DFT results

zinc-blende AlP, substitutional Si on the Al site, defect charge +1, carrier-phonon scattering not included | HSE06 (partly with r²SCAN force constants) + T-matrix and Boltzmann transport (remark: the same calculation in r2SCAN missed its lab check on dopants that give free carriers; the defect's scattering is probably a little low) | defect concentration giving Δκ_L/κ_L,0 = −10% at 300 K: 5.4e+19 cm⁻³
a free-standing (100) film of 3 cation layers cut from polar orthorhombic (Pca21) Hf0.5Zr0.5O2, polar axis c, Hf and Zr in alternate planes, bare, faces named by its polarization as cut | HSE06 on r²SCAN+rVV10 geometries (remark: not checked against measurements) | bulk energy of the parent phase with respect to monoclinic P21/c bulk: 66.5 meV per cation
Mo–Cl bond scission in MoCl* to give Mo* and Cl* on I-modified Mo(110) (6.2 I adatoms per nm²), surface cell area 1.12 nm² | harmonic transition-state theory on optB88-vdW//rev-vdW-DF2 (remark: the same calculation in rev-vdW-DF2 missed its lab check on clean surfaces' barriers; the barrier may be too high, as the path starts above the reactants' lowest state) | decadic logarithm of the forward rate coefficient in s⁻¹ at 200 °C: 5.0 | decadic logarithm of the forward rate coefficient in s⁻¹ at 300 °C: 6.2 | decadic logarithm of the forward rate coefficient in s⁻¹ at 400 °C: 7.1 | log10 k_b (s⁻¹ per site, unit coverages) at 300 °C: 4.4
β-Si3N4(0001) terminated with 6.0 NH2 and 6.0 NH groups per nm², reaction N-InMe2* + NH3 + NH3 → N-InMe(NH2)* + CH4 + NH3 (co-reactant's ligand exchange; following N-H* + InMe3 → N-InMe2* + CH4; the grafted In is bonded to one N and two NH2 of the surface), 1.50 nm² surface cell | r²SCAN+rVV10 (remark: not checked against measurements) | E_ads of both co-adsorbed molecules before reaction (negative if bound): -0.79 eV | ΔE_rxn from the separated reactants to the separated products: -0.57 eV | reaction energy for the lowest-energy site found, between separated reactants and separated products: -0.70 eV | ΔE_rxn from the separated reactants to the adsorbed products, prior to desorption: -1.26 eV | overall ΔE for desorbing the two volatile by-products: 0.68 eV
F-terminated m-HfO2(-111) (18.3 F nm⁻²), surface F atom (bonded to 2 Hf; 1.1 Å below the adsorbate-free surface's top heavy atom; one of 2 alike) beside intact adsorbed aniline, surface coverage 0.76 nm⁻² | r²SCAN ΔSCF on r²SCAN+rVV10 geometries (remark: its lab check passed, but had no case like this; the surface is metastable, as it has a lower form; a bond of the surface opens) | binding energy E_b of the fluorine 1s level with respect to the vacuum level of the surface without adsorbates (calibrated to one measured line): 692.94 eV
fcc Al(111)/C (8 atoms/nm²)/fcc Al(111) interface, layers listed bottom to top, parallel close-packed rows, the two electrodes aligned | r2SCAN (remark: an idealized interface) | shortest carbon-aluminum distance: 1.99 Å
a-Ga-Zn-O (cation ratio Ga:Zn = 2:1), O atom (bonded to 1 Ga and 2 Zn; 1.59 Å from the defect) at interstitial H (charge +1; as a hydroxyl; nearest metals Zn at 2.3 Å, Ga at 2.4 Å, Zn at 2.6 Å, Zn at 2.8 Å and Ga at 3.1 Å) | r2SCAN (remark: such values missed their lab check; a learned potential made the glass) | oxygen-17 quadrupolar coupling C_Q: 3.49 MHz | η (EFG): 0.74
neutral Ar atom interacting with a neutral W atom in vacuum, lowest-energy state found, separate α and β spatial orbitals | scalar-relativistic r²SCAN | expectation value of the total spin-squared operator S² at r = 0.7 Å: 2.01 | expectation value of the total spin-squared operator S² at r = 0.8 Å: 2.01 | expectation value of the total spin-squared operator S² at r = 0.9 Å: 2.02 | expectation value of the total spin-squared operator S² at r = 1 Å: 2.01 | expectation value of the total spin-squared operator S² at r = 1.1 Å: 0.00 | expectation value of the total spin-squared operator S² at r = 1.2 Å: 2.01
the gas-phase reaction CH3C(NH)NH2 → NH2CNH + CH3 | PBE0-D3(BJ) (remark: not checked against measurements) | ΔH_rxn at 298 K: 368.6 kJ mol⁻¹ | ΔS_rxn (298 K, 1 bar): 168 J/(mol K)
near-interface Si dangling bond with three Si back-bonds at HfSiO4/Si(001), 0.6 Å into the Si from interface 1, the upper (001) face of Si against HfSiO4, total charge 0, reaction: Si-H → bare Si + H in a nearby bond | HSE06 + transition-state theory with a kT/h prefactor (remark: one path at one site in one model; this method missed its lab check) | log10 of the ZPE-corrected forward rate constant in s⁻¹ at 125 °C: -18.3 | log10 of the ZPE-corrected forward rate constant in s⁻¹ at 400 °C: -5.3 | log10 k_r (s⁻¹, ZPE-corrected, T = 125 °C): 1.2 | log10 k_r (s⁻¹, ZPE-corrected, T = 400 °C): 6.2
the reaction SiHOH* → SiOH* + H* on Si-terminated tetragonal WSi2(112) | rev-vdW-DF2 (remark: this method missed its lab check; the barrier may be too low, as DFT didn't follow the whole path) | E_a from the adsorbed reactant: 0.64 eV
Cu (Fm-3m), substitutional W-S pair (both on Cu sites), 108-site supercell, pair separation 2.38 Å, lattice-site separation 2.53 Å, 4 common host neighbors | r2SCAN | shortest sulfur-copper distance: 2.49 Å | off-center displacement of S: 0.09 Å